Simulation summary

| crystal | symmetry | case | theory | remark | result |
|---|---|---|---|---|---|
| non-crystalline In–Ga–Zn oxide with [In]:[Ga]:[Zn] = 2:3:1 | - | O vacancy holding one H (charge 0; as H on metal; the missing O was bonded to 1 In, 1 Ga and 1 Zn; nearest metals In at 1.9 Å, Zn at 2.1 Å, Ga at 2.3 Å, In at 3.3 Å and In at 3.4 Å) | r2SCAN meta-GGA | not checked against measurements; a learned potential made the glass; it may ionize in a larger cell; this form is never the stable one in HSE06 | standard deviation σ of the entire In, Ga and H hyperfine pattern in ESR 139.7 mT; root-mean-square width of the entire electron spin resonance spectrum arising from indium, gallium and hydrogen hyperfine interactions (neglecting the nucleus that broadens it most) 35.9 mT; effective fraction of the ~170-atom cell over which the spin is delocalised (participation ratio) 0.024 |
| α-cristobalite SiO2(101) with a single-silanol density of 4.9 nm⁻² | - | band of the Si-O stretch of OH bonded to Hf and Si (mixed with the motion of the slab's own bonds; one mode per cell) at the reacting site before the step Hf-O-H* + HfCl4 → Hf-O-HfCl3* + HCl (earlier: HfCl4 binds at O-H and loses Cl as HCl, then H2O replaces the grafted group's Cl with OH, releasing HCl (three times)), 1.6 nm² per periodic cell | r2SCAN+rVV10 | such values missed their lab check in r2SCAN+rVV10 | ω_harm 857 cm⁻¹ |
| SiH3(NMe2) adsorbed on fluorinated wurtzite ZnO(10-10), with 11.9 F per nm² | - | coverage 0.75 × 10¹⁴ cm⁻², molecular state | RPBE-D3//r2SCAN+rVV10 | not checked against measurements; the surface is metastable, as it has a lower form; at best metastable, as a reacted form is lower in r2SCAN+rVV10; a bond of the surface opens | ΔE_ads (negative means binding) -1.25 eV |
| NH2N(ads) on W(110) | - | - | rev-vdW-DF2 | - | net adsorbate charge (Bader partitioning of the electron density) -0.87 e; work function shift on adsorption at 1 adsorbate per 1.14 nm² -0.66 eV; highest unscaled harmonic adsorbate frequency ω_max 3395 cm⁻¹ |
| HfN | Fm-3m, cubic | H trapped at a vacancy of N, H coordinated by 6 Hf, vacancy formation energy included, H referenced to H2 gas and removed N to elemental N | PBEsol on rescaled r2SCAN geometries | not checked against measurements | solution energy without ZPE correction 2.99 eV; E_sol incl. r2SCAN ZPE 3.00 eV |
| TiSi | Pnma, orthorhombic | free-standing 0.65 nm thick (100) film, atomic layers: 8, termination: Ti on Si (both surfaces), as-cut outer layer spacing: 0.86 Å | r2SCAN meta-GGA | - | geometry-optimised interlayer separation (layers 1 and 2 from the top) 0.286 Å; geometry-optimised interlayer separation (layers 2 and 3 from the top) 0.806 Å; geometry-optimised interlayer separation (layers 3 and 4 from the top) 0.826 Å |
| Ta4N3 | I4/mmm | W migration by the vacancy mechanism, an ordered alloy, on Ta's site, paired with a vacancy of Ta | r2SCAN meta-GGA | this method missed its lab check; a lower path may be missing | diffusion activation energy at constant vacancy concentration 4.00 eV |
| reaction Ir(EtCp)(cod)* → Ir(cyclo[CCH2CH2CHCHCH2CH2CH])(EtCp)* + H* on Ir(111) precovered with 0.6 (EtCp) per nm² | - | 1.61 nm² cell, cod: 1,5-cyclooctadiene | r2SCAN+rVV10//rev-vdW-DF2 | the same calculation in rev-vdW-DF2 missed its lab check on clean surfaces' barriers; it binds differently on the clean surface | ΔEa,app (covered − clean), with gas-phase reference states 0.16 eV |